Computed values

NbAl3 in I4/mmm, N trapped at a vacancy of Nb; DFT (r2SCAN) (remark: not checked against measurements); log₁₀(N_vac/N_host) for a trapped N fraction of 0.5 at T = 100 °C: -19.0; log₁₀(N_vac/N_host) for a trapped N fraction of 0.5 at T = 400 °C: -10.9; log₁₀(N_vac/N_host) for a trapped N fraction of 0.5 at T = 800 °C: -7.1
tantalum disilicide in P6_222, one N atom captured by the Si monovacancy; DFT (r2SCAN) (remark: not checked against measurements); log₁₀(N_vac/N_host) for a trapped N fraction of 0.5 at T = 100 °C: -16.7; log₁₀(N_vac/N_host) for a trapped N fraction of 0.5 at T = 400 °C: -9.6; log₁₀(N_vac/N_host) for a trapped N fraction of 0.5 at T = 800 °C: -6.2
V2AlC in P63/mmc, N trapped at a vacancy of V; PBEsol on rescaled r2SCAN geometries (remark: not checked against measurements); log₁₀(N_vac/N_host) for a trapped N fraction of 0.5 at T = 100 °C: -3.3; log₁₀(N_vac/N_host) for a trapped N fraction of 0.5 at T = 400 °C: -2.5; log₁₀(N_vac/N_host) for a trapped N fraction of 0.5 at T = 800 °C: -2.1
Ti2AlC in P6_3/mmc, one N atom captured by the C monovacancy; r2SCAN+rVV10 on rescaled r2SCAN geometries (remark: not checked against measurements); log₁₀(N_vac/N_host) for a trapped N fraction of 0.5 at T = 100 °C: -55.3; log₁₀(N_vac/N_host) for a trapped N fraction of 0.5 at T = 400 °C: -30.9; log₁₀(N_vac/N_host) for a trapped N fraction of 0.5 at T = 800 °C: -19.6